At the PBEsol level, PtCu2 [No. 164] (fixed PtNi2 cell) shows an average nearest-neighbor distance of 2.497 Å and a mean Cu-site bond distance (CN = 12) of 2.576 Å. At the PBEsol level, ordered Ga0.5Al0.5Sb [No. 8] ([100] axis strained by +3.6%, remaining dimensions unchanged) shows an average nearest-neighbor distance of 2.678 Å, a shortest center-to-vertex distance in the Ga coordination polyhedron of 2.672 Å and a largest Ga–ligand distance in the first coordination shell of 2.720 Å. At the r²SCAN level, BaSr2Cl6 [P-6] (-4.5% biaxial strain in the (0001) plane, other dimensions held) shows an average nearest-neighbor distance of 2.936 Å, a shortest center-to-vertex distance in the Cl coordination polyhedron of 2.822 Å and a largest Cl–ligand distance in the first coordination shell of 3.589 Å. At the PBEsol level, Ag4PdNiSn2 [No. 115] (applied [001]–[110] shear of +1.5%) shows an average nearest-neighbor distance of 2.736 Å, a shortest center-to-vertex distance in the Ag coordination polyhedron of 2.761 Å and a largest Ag–ligand distance in the first coordination shell of 3.035 Å. According to PBE+D3(BJ), BiSbSTe2 [No. 8] (+1.6% (100) biaxial strain, out-of-plane dimension fixed) has an average nearest-neighbor distance of 2.930 Å, a shortest center-to-vertex distance in the S coordination polyhedron of 2.718 Å and a largest S–ligand distance in the first coordination shell of 3.064 Å. According to PBEsol, a sheet of Bi2Te2Se (+0.8% biaxial strain in its plane) has an average nearest-neighbor distance of 3.044 Å, a thickness d from the bottommost to the topmost atom of 7.143 Å, a shortest center-to-vertex distance in the Te coordination polyhedron of 3.035 Å and a largest Te–ligand distance in the first coordination shell of 3.035 Å. According to PBEsol, FeCoPdRu [No. 47] (fixed FeCoPdNi cell) has an average nearest-neighbor distance of 2.525 Å and a mean Ru-site bond distance (CN = 12) of 2.554 Å. At the LDA level, ordered InTe0.5S0.5 [No. 69] (applied [100]–[010] shear of +3.6%) shows an average nearest-neighbor distance of 2.767 Å, a shortest center-to-vertex distance in the Te coordination polyhedron of 2.792 Å and a largest Te–ligand distance in the first coordination shell of 2.793 Å.